DFT results

Calculations on aluminum on titanium's site in a stack of monoclinic ZrO2(010) sandwiched between TiN(001) electrodes with 5.5 more oxygen atoms per nm² (1.0 Å from the outermost atomic plane of the electrode at interface 1, coordinated by 5 N and 1 O, 9.2×10¹³ cm⁻²) with DFT-PBEsol (remark: one site in one model; the defect moves or rebonds away from this site; only its sign was checked against measurements) yield a ΔΦB,n (> 0 when the effective work function increases) of -0.05 eV.